Simulation summary

[HSE06 hybrid DFT] diamond cubic Si (Fd-3m), Au on Si's site next to In on Si's site, net spin 1 μB at charge +1 and 2 μB at charge 0 (remark: the spin is unsure): trap level E_t − E_v (1+/0) = 0.20 eV, trap depth E_c − E_t (1+/0) = 0.94 eV